Calculated properties

RbNaTiO₃ (Cmcm) / DFT (LDA) / formation energy per atom: -2.7 eV atom⁻¹
Ta₂WAl (P4/mmm) / optB88-vdW / formation energy per atom: -0.1 eV atom⁻¹
BaPtS₆ (P1̄) / MS0 / formation energy per atom: -0.6 eV atom⁻¹
ZrWS₃Te (P3m1) / r2SCAN+rVV10 / formation energy per atom: -0.9 eV atom⁻¹
Ca₂Al₂Se₅ (P3̄m1) / r2SCAN+D3(BJ) / formation energy per atom: -1.5 eV atom⁻¹
YScGe2O7 (C2) / r2SCAN+D3(BJ)-ATM / formation energy per atom: -2.8 eV atom⁻¹
NbWSe₃Te (P3m1) / DFT (LDA) / formation energy per atom: -0.6 eV atom⁻¹
HfIrAu₂ (P4/mmm) / rev-vdW-DF2 / formation energy per atom: -0.4 eV atom⁻¹